MnNiP [Pnma] by r²SCAN → bulk modulus B 138 GPa
RbNi2P4 [I4/mmm] by PBEsol → bulk modulus B 101 GPa
Ag2Co2O7 [Fd-3m] by r²SCAN → bulk modulus B 200 GPa
La2Bi4Sn6O21 [Fdd2] by r²SCAN → bulk modulus B 137 GPa